Computed values

Formula; Symmetry; Case; Functional; Remark; Result
β-Si3N4; -; H_i-B_Si pair, in its lowest form at each charge; DFT (r2SCAN); "the pair may not be bound; not checked against measurements"; "(0/-2) CTL above the VBM 3.40 eV; rate of change with pressure of ET − EV for the (0/-2) level 4 meV/GPa; shift per unit pressure of the (0/-2) trap depth measured from the conduction band edge, EC − ET 11 meV/GPa"
4H-SiC; No. 186; H_i-C_Si pair, in its lowest form at each charge; hybrid DFT (HSE06); "its two charges lie on unlike sites or axes; not checked against measurements"; "(+1/0) CTL above the VBM 1.46 eV; rate of change with pressure of ET − EV for the (+1/0) level 5 meV/GPa; shift per unit pressure of the (+1/0) trap depth measured from the conduction band edge, EC − ET -3 meV/GPa"
tungsten adatom defect on an unsupported 2H-WSe2 monolayer with 2% in-plane biaxial tensile strain; -; -; r2SCAN+rVV10; "the same atoms are lower as another defect; such values missed their lab check"; "(+1/0) CTL above the VBM 0.25 eV; (+1/0) CTL below the CBM 1.21 eV; (+1/0) transition level referenced to vacuum -5.19 eV; (0/-1) CTL above the VBM 1.31 eV; (0/-1) CTL below the CBM 0.14 eV; (0/-1) transition level referenced to vacuum -4.13 eV"
monoclinic HfO2; No. 14; W_Hf defect, net spin 2 μB at charge 0 and 3 μB at charge -1; DFT (r2SCAN); this method missed its lab check; "(0/-1) CTL above the VBM 4.20 eV; (0/-1) CTL below the CBM 0.38 eV"